First-principles data

formula	symmetry	system	method	remark	result
splitting of surface-bound CH$_2$CHCH into surface-bound CH$_2$CCH and H on the Al/Rh-terminated (110) face of RhAl already carrying 5.9 Al(CH$_3$) adsorbates per square nanometer	-	1.01 nm² cell	harmonic transition-state theory on rev-vdW-DF2	this method missed its lab check on clean surfaces' barriers; the layer rearranges into a higher form than its reference, and a lower one may exist; an adsorbed state may be short-lived; the barrier may be far too high, as the path may not begin at the reactant's lowest pose; only an estimate, as no saddle converged	log10(k$_f$/s⁻¹) at 200 °C 2.4; log10(k$_f$/s⁻¹) at 300 °C 4.3; log10(k$_f$/s⁻¹) at 400 °C 5.6
AlAs (aluminum arsenide)	F-43m, No. 216	substitutional Be on the Al site at the Al-core 90° Shockley partial, Burgers vector 1/6⟨112⟩, line along ⟨110⟩, glide plane (111), core structure: glide set, with the double-period reconstruction, one defect per 16.1 Å of line	HSE06 on r2SCAN geometries	the same calculation in r2SCAN missed its lab check in Si; includes the potential of a charged line, which depends on the cell	E$_b$ to the dislocation (E$_b$ > 0 attractive), E$_F$ at midgap, q$_{core}$ = +1, q$_{bulk}$ = -1 0.82 eV; defect–dislocation binding energy for q = -1, positive for attraction -0.26 eV
alpha-quartz silica	-	substitutional F on the O site next to substitutional S on the O site ($\mathrm{F_{O}}$–$\mathrm{S_{O}}$), charge 0, spin 1/2, about C1 symmetry, nucleus: O with 2 Si at 1.61 to 1.62 Å, 1.62 Å from the atom with the most spin	r2SCAN on HSE06 geometries	this charge is never the stable one; in a test radical the isotropic part was over 25% off the all-electron value	isotropic ¹⁷O hyperfine constant A$_{iso}$ -69.9 MHz; anisotropic part b of the ¹⁷O hyperfine interaction (A∥ = a$_{iso}$ + 2b) -10.9 MHz
amorphous SiO2 on amorphous InGaZnO4	-	interstitial H (charge +1; 4.1 Å into the amorphous SiO2 from the interface; nearest its centre are H at 0.0 Å, O at 1.0 Å and O at 1.5 Å) in a stack	PBEsol on HSE06 geometries	atoms' shifts narrowly missed their lab check; one small model of the interface	defect-induced initial-state O 1s core-level shift for one atom 3.4 Å from the defect center 0.93 eV; initial-state O 1s BE shift due to the defect for the atom with the lower of 2 distinct values 3.5 Å from its center 0.72 eV; initial-state O 1s BE shift due to the defect for the atom with the higher of 2 distinct values 3.5 Å from its center 0.78 eV; defect-induced initial-state O 1s core-level shift for one atom 3.6 Å from the defect center 0.79 eV
fluorinated rutile GeO2(110), with 5.6 terminal F and 5.6 bridging F per nm²	-	recoil ejection of O from the surface, kick along the outward normal to the O atom, which has 3 O-Ge bonds to the surface and lies 1.85 Å below the highest atom, 1.07 nm² cell at 0 K	DFT (r2SCAN)	-	mean d_O-Ge to the surface prior to the kick 1.90 Å; initial Bader charge of the O recoil atom -1.19 e; avg. Bader charge (bonded Ge neighbors, pre-kick) 2.45 e
ZnO in the NaCl (B1) structure containing 25% sodium and 25% scandium on the metal sites	-	stress-free, one quasi-random Zn24Na12Sc12O48 cell	DFT (PBEsol)	not checked against measurements	cell length a 4.387 Å
gas-phase oxidative addition Ir(acac)(cod) + CH4 → IrH(acac)(CH3)(cod)	-	acac: acetylacetonate, cod: 1,5-cyclooctadiene	transition-state theory with Eckart tunneling on r2SCAN-D4//ωB97X-D3(BJ)	the same calculation in ωB97M-V missed its lab check on rates; may be far slower at low pressure	log10(k$_∞$/cm³ molecule⁻¹ s⁻¹) at 100 °C -29.7; log10(k$_∞$/cm³ molecule⁻¹ s⁻¹) at 200 °C -26.2; log10(k$_∞$/cm³ molecule⁻¹ s⁻¹) at 300 °C -23.8; log10(k$_∞$/cm³ molecule⁻¹ s⁻¹) at 400 °C -22.1
amorphous oxide of In and Ga in the atomic ratio 1:5	-	Ga atom (bonded to 4 O; to 5 O without the defect; 2.04 Å from the defect) at an O vacancy (charge +2; the missing O was bonded to 3 Ga; nearest metals Ga at 2.0 Å, Ga at 2.0 Å, Ga at 2.3 Å, Ga at 2.8 Å and Ga at 3.0 Å)	LAK on r2SCAN geometries	such values missed their lab check; a learned potential made the glass	C_Q (e²qQ/h) of ⁷¹Ga 16.9 MHz
the sublimation 1/2 Ga2(C5H9O2)2(C4H9)4(s) → GaC13H27O2(g) (C5H9O2 has SMILES [O-]CC1CCCO1, C4H9 has SMILES [CH2-]C(C)C)	-	molecular crystal, space group P-1, 1 formula unit per primitive cell, hypothetical packing copied from the Al analogue	r2SCAN-D4//rev-vdW-DF2	the same calculation in rev-vdW-DF2 missed its lab check on differences between like compounds	energy of sublimation in the static-lattice approximation 147.3 kJ/mol; ΔH$_{subl}$ at T = 298 K 142.9 kJ/mol
HfO$_2$ (hafnium oxide)	Pca2$_1$, No. 29	substitutional N on the O site next to a H interstitial defect ($\mathrm{N_{O}}$–$\mathrm{H_{i}}$), charge +1, spin 1/2, on the O site with 3 Hf at a mean 2.10 Å, about C1 symmetry, nucleus: O with 3 Hf at 2.08 to 2.18 Å, 1 H at 2.31 Å and 1 N at 2.37 Å, 2.37 Å from the atom with the most spin	hybrid DFT (HSE06)	this charge is never the stable one; the electron may be partly the host's own	isotropic ¹⁷O hyperfine constant A$_{iso}$ -46.7 MHz; anisotropic part b of the ¹⁷O hyperfine interaction (A∥ = a$_{iso}$ + 2b) -36.0 MHz; electric quadrupole interaction constant eQV_zz/h of O-17 -2.13 MHz; quadrupolar asymmetry parameter η$_Q$ 0.36; Voronoi spin population of the atom 0.216 electrons; PAW-sphere s spin population of the atom 0.007 electrons
Si-N cleavage reaction in the SiN_x wet etch by aqueous HF (model cluster Si(NHSiH$_3$)F$_2$-NHSiH$_3$)	-	3 further explicit waters, etchant at 1 mol/L, associative path	ωB97M-V/SMD//B3LYP-D4	this method missed its lab check	electronic energy of the adduct (third intermediate) referenced to the infinitely separated reactants -84.5 kJ/mol; electronic energy of TS4 (Si–N bond cleavage) relative to the separated reactants -52.7 kJ/mol
the aqueous cleavage of the Si-Si bond of SiH2-Si on an edge of a ten-atom cage cut from silicon and capped with H, as on a (100) face (a cluster model of silicon) by NH2O⁻	-	3 further explicit waters, etchant at 1 mol/L, associative path	PBE0-D3(BJ)/SMD//B3LYP-D4	this method missed its lab check; no saddle was found, so a constrained structure stands in for it; in ωB97M-V/SMD it lies below a neighboring minimum, so is no barrier from that side	Gibbs energy ΔG of transition state 3 (silicon–oxygen bond formation) at 25 °C with respect to the reactants at infinite separation 55.5 kJ/mol
hydroxylated monoclinic ZrO$_2$(-111) surface (4.5 bridging OH/nm²)	-	C atom (in C12H10Co2O6; bonded to 3 C and Co) of reacted dicobalt hexacarbonyl tert-butylacetylene (rearranged), coverage 0.75 per nm²	HSE06 ΔSCF on r2SCAN+rVV10 geometries	not checked against measurements; other products may be lower	core-level C 1s binding-energy shift (relative to C bonded to 2 C and 2 Co in gaseous CCTBA) -0.47 eV
Al vacancy near the interface of a Si$_3$N$_4$ layer on the polar faces of Al$_{0.25}$Ga$_{0.75}$N	-	3.2 Å into the Al0.25Ga0.75N from interface 1, the metal face, (0001), of Al0.25Ga0.75N against Si3N4, at a site bonded to 4 N	HISS	one site in one model; shallow levels aren't counted; a nearby site is lower; a lower state of another sort isn't counted; the defect moves or rebonds away from this site; a broken-symmetry spin state	preferred charge state in the p-type limit (Fermi level at the Al$_{0.25}$Ga$_{0.75}$N VBM) 1 e; stable defect charge state at E$_F$ = E$_C$ of Al$_{0.25}$Ga$_{0.75}$N -3 e
amorphous Ga-Zn oxide (Ga:Zn = 5:1)	-	O atom (bonded to 3 Ga; 3.24 Å from the defect) at an O vacancy (charge 0; the missing O was bonded to 2 Ga and 1 Zn; nearest metals Ga at 1.6 Å, Ga at 1.6 Å, Zn at 2.3 Å, Ga at 2.9 Å and Ga at 3.2 Å)	LAK on r2SCAN geometries	such values missed their lab check; a learned potential made the glass	¹⁷O quadrupolar coupling constant C_Q 5.35 MHz
ordered Hf$_{0.5}$Zr$_{0.5}$O$_2$	Pc, No. 7	substitutional N on the O site ($\mathrm{N_{O}}$), on the O site with 2 Hf + 2 Zr neighbours at a mean 2.19 Å, net spin 0 μB at charge +7 and 1 μB at charge +6, in a metastable form at charge +6	r2SCAN + one-dimensional multiphonon theory with HSE06 coupling	it has rearranged away from the named sites; one charge is never the lowest (negative U); an unsure charge correction; a lower structure may be missing; from an extrapolated curve; near or past the s-wave limit, so it only shows fast capture; such values missed their lab check badly, and real capture can be far faster	σ$_n$ (direct multiphonon, 300 K, q = +7) 3.6e-14 cm²